DFT-r2SCAN run on Ba4Nb2O9 (space group P321) finished: net magnetic moment = 0.00 μB/atom
DFT-r2SCAN run on La3Ni2Ga3 (space group Cmcm) finished: net magnetic moment = 0.00 μB/atom
r2SCAN+U run on Ba2V3O8(OH) (space group P21/m) finished: net magnetic moment = 0.00 μB/atom
r2SCAN0 run on La2Si3O9 (space group P-1) finished: net magnetic moment = 0.00 μB/atom